First-principles data

formula & symmetry & case & functional & remark & work function [eV] \\
\hline
GaPtMg$_2$Sr & - & thin (100)-oriented layer, thickness of about 9 Å, with substitution of the outermost Ga by Si & r2SCAN & - & 3.41 \\
(001) AuMg$_2$Ba surface & Cmcm & 8.4 Å thick layer & r2SCAN+SOC & - & 3.15 \\
(101) Ti$_5$Sb$_3$ surface & I4/mcm & 9.6 Å thick layer & MS-B86bl & - & 3.90 \\
(10-10) IrTiP surface & P-62m & 10.7 Å thick layer & HSE06 & - & 4.06 \\
(10-10) AuYO$_2$ surface & R-3m & 10.2 Å thick layer & PBEsol & - & 4.52 \\
NbV4Mn5 & P4/mmm & (110) surface, 8.1 Å film & r2SCAN & doubtful & 4.56 \\
(110) Au$_2$RhNb$_2$ surface & Immm & 9.3 Å thick layer & HISS+SOC & - & 4.94 \\
TaRh2 & Cmcm & (001) surface, 9.7 Å film & PBEsol & - & 4.73 \\
LaPtAuSi2 & P4/nmm & (100) surface, 6.5 Å film & HSE06 & doubtful & 4.04 \\
(11-20) CoCsF$_3$ surface & P6$_3$/mmc & 6.2 Å thick layer & PBEsol & - & 3.82 \\
(110) Au$_3$LaSr surface & Cmcm & 7.9 Å thick layer & vdW-DF3-opt1 & - & 3.06 \\
FeRh2In & Fm-3m & (110) surface, 4.4 Å film & HSE06 & - & 4.44 \\